Calculated properties

Formula & Space group & Case & Method & Remark & Result & lab value \\
\hline
AsBe$_{2}$Li$_{2}$P & P4mm & - & AK13 & - & calculated direct band gap 2.354 eV & - \\
Ba$_{3}$CaH$_{4}$N$_{4}$ & I4mm & - & r²SCAN & - & volume per atom 16.1 A^3/atom & - \\
Sc$_{3}$SeTe$_{2}$ & P-3m1 & ε_[0001] = -4.5%, uniaxial & rev-vdW-DF2 & - & D(E) averaged from about 0.2 eV below to about 0.2 eV above E$_{F}$ 0.725 states/eV per atom; elastic strain energy 8.228 meV/atom; uniaxial stress (tension positive) -2.467 GPa & - \\
ordered Ta$_{0.75}$Nb$_{0.25}$ & Fm-3m & - & GGA-PBEsol & without LO-TO splitting & highest phonon wavenumber at q = 0 (without LO–TO splitting) 191 cm⁻¹ & - \\
Nb$_{3}$Ta$_{4}$ & R-3m & - & r²SCAN & - & enthalpy of formation 0.00 eV/atom & - \\
AlB2-type B$_{2}$Sc & - & - & HSE12s & - & calculated E$_{gap}$ 0.00 eV & band gap = 0 eV (a metal, no gap) \\
MoP$_{2}$ & C2/m & pressure: 12 GPa & HSE & - & lowest Γ-point phonon frequency excluding acoustic modes (imaginary reported as negative) 200.2 cm⁻¹ & - \\
PtSe$_{2}$Te$_{2}$Zr & C2/m & - & HSE & - & D(E) averaged from about 0.4 eV below to about 0.4 eV above E$_{F}$ 0.158 states/eV per atom & - \\
MgBe2Zn2Te5 & R3m & - & GGA-PBEsol & - & elastic stiffness constant C$_{13}$ 28.77 GPa; elastic stiffness constant C$_{33}$ 102.8 GPa; elastic stiffness constant C$_{44}$ 17.59 GPa; polycrystalline Poisson's ratio ν (Hill average) 0.299; longitudinal sound velocity v$_{l}$ (polycrystalline) 3.976 km s⁻¹; polycrystalline transverse sound velocity 2.127 km s⁻¹ & - \\
As$_{3}$Cd$_{4}$Cu$_{4}$P & I4mm & - & PET-OMAD-S (machine-learned potential) & - & B$_{0}$ 84 GPa & - \\
F$_{6}$MoNaTl$_{2}$ & Fm-3m & - & r²SCAN & - & max. atomic spin moment m$_{s}$ 1.966 μ_B & - \\
Ag$_{5}$CaSi & P4/mmm & - & SevenNet-l3i5 (machine-learned potential) & - & modulus of rigidity (Hill average) 6.92 GPa; Hill-averaged Young's modulus 19.97 GPa; elastic stiffness constant C$_{11}$ 81.64 GPa; elastic stiffness constant C$_{12}$ 52.49 GPa; elastic stiffness constant C$_{13}$ 47.76 GPa; elastic stiffness constant C$_{33}$ 65.70 GPa & - \\
Al$_{3}$CuSc$_{2}$ & P-6m2 & - & SG4 & - & enthalpy of formation -0.43 eV/atom & - \\
LuSe$_{8}$V$_{2}$Y & I-4 & - & LDA & - & volume per atom 23.1 A^3/atom & - \\
LiNbO3-type ZnTiO3 & R3c & +1.6% uniaxial strain along [1-100], other dimensions held & r²SCAN & - & mean nearest-neighbour distance 1.892 Å; distance from oxygen to the closest atom in its first coordination shell 1.856 Å; maximum distance from O to its first-shell neighbors 2.268 Å & - \\
Pb$_{2}$SSeSn$_{2}$Te$_{2}$ & Pm & - & PET-MAD-S 1.6 (machine-learned potential) & - & modulus of rigidity (Hill average) 15.81 GPa; Hill-averaged Young's modulus 39.60 GPa; highest zone-center phonon frequency of the computed cell 180.6 cm⁻¹; energy relative to the composition-weighted average of PbSnSTe and PbSnSeTe in their P21/m forms 1.596 meV/atom; polycrystalline Poisson's ratio ν (Hill average) 0.252; longitudinal sound velocity v$_{l}$ (polycrystalline) 2.650 km s⁻¹ & - \\